DFT results

gaseous [(NbF5)2]⁻, doublet, anion of: niobium pentafluoride dimer
functional: ωB97X-D3(BJ)
Nb-Nb distance: 3.442 Å
shortest Nb-F distance: 1.864 Å